Simulation summary

Task: estimate the DFT-r2SCAN result for cubic TiMnRu2 (Fm-3m).
Answer: shear modulus 105 GPa, modulus of elasticity 271 GPa, lateral contraction ratio ν 0.29, D_calc 9.06 g cm⁻³, inverse volume compressibility 213 GPa and universal anisotropy 0.05

Q: What does r2SCAN+rVV10 give for K3Y2InSe6 (C2/m)?
A: The mean Bader effective charge QB of K is 0.79 e, the mean Bader effective charge QB of Y is 1.98 e, the mean Bader effective charge QB of In is 1.28 e and the mean Bader effective charge QB of Se is -1.27 e.